Calculated properties

Task: estimate the RPBE+D4 result for nitrogen at the coincidence interface joining Cu(111) to a graphene bilayer (one solute atom per 0.66 nm², matched at 12:13 surface cells, rotated by 16.1°, graphene strained by -1.5% and -1.5%) (remark: not checked against measurements; an idealized interface, with no sites tried inside the graphene).
Answer: ΔE_seg for the lowest-energy segregation site, bulk Cu interstitial reference (negative = attractive) -0.62 eV

Task: estimate the PBEsol result for TiO2 in the rutile structure with Mg on 1 of the Ti sites and 1 O site left vacant in 8 formula units (lowest-energy arrangement identified, coherent (110) epitaxial film on IrO2, Cm, a ≤ b in the ideal rutile setting, single-domain constant-strain response at 0 K) (remark: the same calculation in r2SCAN+rVV10 missed its lab check; functionals disagree on whether it's polar; for one orientation of the dopants; the cell is polar, so this may be a frozen ferroelectric's response; its symmetry isn't settled; r2SCAN+rVV10 missed a lab check of how strain shifts anatase's soft mode; undoped rutile TiO2 comes out much too soft).
Answer: induced polarization along the film normal at E = 1 MV/cm (softer bias polarity) 6.65 μC cm⁻² and energy density ∫E dP on charging to 1 MV/cm in the softer of the two out-of-plane directions 3.35 J/cm³